GdP, slab model of the (001) surface, about 8 Å thick, with lanthanum in place of the outermost gadolinium
functional: PBEsol
average nearest-neighbour interatomic distance: 2.827 angstrom
thickness between the outermost atoms: 5.791 angstrom
nearest-neighbour distance from a substitution site to the rest of the slab: 2.828 angstrom

(100)-oriented KTlS surface (space group #11), 11.1 Å thick film
functional: HSE06
average nearest-neighbour interatomic distance: 2.939 angstrom
extent of the slab's atomic coordinates along the surface normal: 8.945 angstrom
minimum distance between any two atoms: 2.783 angstrom

CaScB4 (space group P6/mmm), (11-20) surface, 9.5 Å film
functional: r2SCAN
average nearest-neighbour interatomic distance: 1.998 angstrom
extent of the slab's atomic coordinates along the surface normal: 8.716 angstrom
minimum distance between any two atoms: 1.582 angstrom

(11-20)-oriented IrCo surface (space group #187), 6.6 Å thick film
functional: r2SCAN
average nearest-neighbour interatomic distance: 2.511 angstrom
extent of the slab's atomic coordinates along the surface normal: 5.144 angstrom
minimum distance between any two atoms: 2.466 angstrom